Within r²SCAN+rVV10, monoclinic Bi₄ZnMgSr₂ in C2 is found to have a theoretical energy gap between occupied and unoccupied states of 0.000 eV. monoclinic Bi₂La₄AsN₂(010) in C2/m (8.3 Å thin film) was studied in PBEsol, where its E_vac − EF equals 3.0 eV. Within HSE06, monoclinic VAgF₆(100) in C2/m (3.9 Å thin film) is found to have a theoretical minimum direct band gap of 2.235 eV. Within PBEsol, orthorhombic Pb₅Se₃Te₂ in Immm is found to have a theoretical energy gap between occupied and unoccupied states of 0.193 eV. The (010) surface of Pt5In in Cmmm (11.9 Å film) was studied in r²SCAN+D3(BJ)+SOC, where its density of states N(E) averaged over approximately EF ± 0.2 eV equals 0.918 states/eV per atom. Within r²SCAN, a Zn-for-Al substitution in triclinic AlZr₂Si₂ in P1̄ (on 1 of 6 sublattice sites) is found to have a density of states N(E) averaged over approximately EF ± 0.4 eV of 0.390 states/eV per atom. A neutral Se-on-Ta antisite in a sheet of TaSe₂ (tantalum diselenide) (cell size N_atoms = 36) was studied in r²SCAN, where its theoretical energy gap between occupied and unoccupied states equals 0.000 eV. Within CAM-B3LYP, an In-for-Tl substitution (site 1 of 2) in monoclinic Tl₂RbCsI₄ in P2/m (on 1 of 8 sublattice sites) is found to have a theoretical maximum gap around the Fermi energy of 6.243 eV and a theoretical energy gap between occupied and unoccupied states of 6.243 eV. The (100) surface of ZnSb2 in P43212 (8.9 Å film) was studied in r²SCAN, where its surface formation energy equals 0.5 J m⁻². Within WC, a K-for-Sr substitution in orthorhombic SrCsCO₃F in Amm2 (on 1 of 4 sublattice sites) is found to have a total spin moment ms of the cell of 1 μB and a maximum atom-resolved spin moment of 0.119 μB. bcc vanadium(0001) (10.6 Å thin film) was studied in LDA, where its density of states N(E) averaged over approximately EF ± 0.2 eV equals 1.553 states/eV per atom. orthorhombic RuSr₂KO₅(010) in Immm (12.2 Å thin film) was studied in PBEsol (remark: not the ground state), where its surface formation energy equals 0.9 J m⁻².